Crystal, Symmetry, Case, Functional, Remark, Result
Sc₃PTe, "P2₁/m, no. 11", "(010)-oriented surface, 5.8 Å thin film", PBEsol, -, workfunction 3.3 eV
HfScP₂, "I4₁/amd, no. 141", "substitutional Mo impurity at the Hf site (MoHf), substituted fraction x = 1/8", HSE06, -, ΔE_sub 3.0 eV
TaLi₃O₄, "C2/m, no. 12", "(010)-oriented surface, 6.1 Å thin film", HSE06, -, surface energy σ 1.1 J/m2
HfIn₂SiO₇, "Cm, no. 8", -, mBEEF, doubtful, directional harmonic mean hole mass ⟨1/mh*⟩⁻¹ 3.029 m₀
Fe₆MnGe₆, "P6/mmm, no. 191", -, PBEsol, -, isotropic aggregate VS 3.147 km s⁻¹; Debye temperature derived from elastic moduli 447.7 K
SnGeSi₄, "Pm, no. 6", "substitutional P impurity at the Si site (PSi) (site 4 of 8), substituted fraction x = 1/16", r2SCAN, -, ΔE_sub 0.4 eV
CoLa₂Si, "R3m, no. 160", -, PBEsol, -, V/N 27 Å^3/atom
In₃ZrSc₁₂, "P4/mmm, no. 123", "substitutional Zn impurity at the In site (ZnIn) (site 2 of 2), substituted fraction x = 1/6", HSE06, -, density of states N(E) averaged over approximately EF ± 0.4 eV 1.008 states/eV per atom
HfCrCN, "P3m1, no. 156", "neutral vacancy on the C sublattice (VC) (site 2 of 3), supercell size: 48 atoms, reference: pure elements", r2SCAN+rVV10, doubtful: it includes the strain energy of another functional's geometry, formation enthalpy 1.8 eV
CeAl2Ge2, P-3m1, -, PBEsol, -, a 4.240 Å; lattice constant c 6.777 Å; mass density 5.340 g/cm^3; mean nearest-neighbour distance 2.631 Å; smallest interatomic separation 2.532 Å
Pt₂Y₇Se₂, "Imm2, no. 44", "neutral vacancy on the Y sublattice (VY) (next to 2 Pt and 2 Se), cell size N_atoms = 33", r2SCAN, -, "avg. 1NN radial relaxation around the defect (+ outward, − inward) 0.113 Å; largest displacement of a host atom 0.223 Å"
Zr2AuAg, P4/mmm, -, PET-OMat-S (machine-learned potential), -, heat of formation -0.3 eV per atom
CuSc₃Mg₃Ge₂, "P31m, no. 157", -, HSE06, -, density of states N(E) averaged over approximately EF ± 0.4 eV 0.300 states/eV per atom
Hf4ZrTiN6, P3, -, LDA, -, density of states N(E) averaged over approximately EF ± 0.4 eV 0.282 states/eV per atom
AlHg₂AgSe₄, "I4̄2m, no. 121", -, PET-OMat-S (machine-learned potential), -, heat of formation -0.4 eV per atom
InIr₂Mg, "Fm3̄m, no. 225", "(110)-oriented surface, 4.5 Å thin film", HISS, doubtful: it includes the strain energy of another functional's geometry, surface energy σ 1.9 J/m2
Co₂RhNb₂, "P4/mbm, no. 127", -, rev-vdW-DF2, doubtful: it includes the strain energy of another functional's geometry, heat of formation -0.3 eV per atom
HgCd₃S₂Se₂, "R3m, no. 160", "(112̄0)-oriented surface, 6.3 Å thin film", HSE12, -, electron affinity (EA) 3.9 eV
W₂NbS₃Te₃, "Cm, no. 8", -, rVV10, -, density of states N(E) averaged over approximately EF ± 0.4 eV 0.370 states/eV per atom
Ta2ReMn, Pmma, -, BEEF-vdW, -, heat of formation -0.3 eV per atom
NiMnFeCa₄C₅, "Cm, no. 8", -, HSE06, doubtful: the cell and its end members may not have kept one structure, mixing energy relative to Ca₄FeNi₂C₅ and Ca₄FeMn₂C₅ in the C2/m structure 0.619 meV atom⁻¹
La2ZnPtO6, R-3, -, HSE06, -, heat of formation -2.3 eV per atom
Pt₂BaP, "I4₁/amd, no. 141", "substitutional S impurity at the P site (SP), substituted fraction x = 1/8", r2SCAN, -, ΔE_sub -0.2 eV
SnIn₅, "R32, no. 155", "(101̄0)-oriented surface, 4.9 Å thin film", r2SCAN, doubtful: it includes the strain energy of another functional's geometry, surface energy σ 0.3 J/m2
TaB₂, "P3̄m1, no. 164", "substitutional Rh impurity at the Ta site (RhTa), substituted fraction x = 1/18", MACE-MPA-0 (machine-learned potential), -, ΔE_sub 2.0 eV
SnLi₂GeS₄, "Cm, no. 8", "substitutional Sb impurity at the Ge site (SbGe), substituted fraction x = 1/4", r2SCAN, doubtful, a 8.450 Å
IrV₅, "Cmmm, no. 65", "(010)-oriented surface, 12.5 Å thin film", vdW-DF2, doubtful: it includes the strain energy of another functional's geometry, surface energy σ 2.6 J/m2
AgPt₆W, "P4/mmm, no. 123", "neutral vacancy on the Pt sublattice (VPt) (next to 8 Pt and 4 W), cell size N_atoms = 32", WC, -, density of states N(E) averaged over approximately EF ± 0.4 eV 0.702 states/eV per atom
LuYO₃, "R3̄, no. 148", "(0001)-oriented surface, 14.9 Å thin film", HSE06, -, electron affinity (EA) 0.9 eV
Au₃Pt, -, "(112̄0)-oriented film, ~7 Å slab cut parallel to the {110} planes of the cubic parent structure", PBEsol, -, a 4.908 Å; cell length b 9.601 Å; mean nearest-neighbour distance 2.736 Å; vertical height h between the lowest and highest atoms 5.663 Å
Ag2TeI6, R-3, -, HSE06+D3, -, Hill shear modulus 5.34 GPa; modulus of elasticity (Hill average) 13.79 GPa; second-order elastic constant C11 29.54 GPa; second-order elastic constant C12 13.33 GPa; second-order elastic constant C13 4.91 GPa; second-order elastic constant C33 10.75 GPa
Ge₂STe, "P2₁/m, no. 11", "(100)-oriented surface, 17.3 Å thin film", HSEsol+SOC, -, electron affinity (EA) 3.5 eV